DFT results

## Zr3Tl2N2 in P63mc, #186
r2SCAN+rVV10 results
volume: 17 Å³/atom

## monoclinic Berthollet's salt
r2SCAN+rVV10 results
density: 2.50 g/cm³
energy above competing phases: 87 meV/atom
cohesive energy: 3.03 eV/atom
expt.: density = 2.32 g/cm³ (monoclinic)

## Li2CaCu3 in P6/mmm, #191
r2SCAN results
formation energy: 0.0 eV/atom

## SrRuSi in P4/nmm, #129, spin polarization neglected
PBE results
formation energy: -0.6 eV/atom

## MoS2: monolayer MoS2 with 2 C and 1 O added, and 2 S removed, structure 3b6c63
Our DFT code (PBEsol) results
energy from the start: -1.04 eV

## YCuIn in P-62m, (11-21) surface
PET-MAD results
adsorption energy of whole N2 by a learned potential, which relaxed the structures: -1.29 eV

## Nd2NiGe3 in Pmm2, #25
r2SCAN results
formation energy: -0.8 eV/atom

## CaHgO2 in R-3m, #166
r2SCAN+rVV10, averaged at 300 K results
mean hole mass: 1.53 mₑ

## rubidium stannate (Rb2SnO3) in Cmcm, #63
HSE06 results
computed least direct gap: 3.93 eV

## tantalum monophosphide (TaP) in I41md, #109, (1 0 3) surface
r2SCAN+rVV10 results
surface energy: 2.8 J/m2

## YCuOSe in P4/nmm, (001) surface
the study of adsorption in HSE06 (starting from r2SCAN+rVV10's structures) results
adsorption energy of CO by HSE06: -0.53 eV

## SnSe, doped with 10^17.5 cm⁻³ Na, grown at 300 °C with anion share 1
VASP (PBEsol with hybrid band edges) results
remark: an upper limit
log10 of the compensating charge per cm³: 12

## HfNi6Sb in Fm-3m, #225
r2SCAN results
volume: 13 Å³/atom

## Gd3O4I in R-3m, #166
BEEF-vdW results
density: 7.29 g/cm³

## thallium(III) oxychloride (TlOCl) in P42/nmc, #137
r2SCAN+rVV10 results
density: 6.81 g/cm³
cohesive energy: 3.03 eV/atom

## LiMg6Zn2ScO10 in C2/m, #12
r2SCAN results
formation energy: -2.7 eV/atom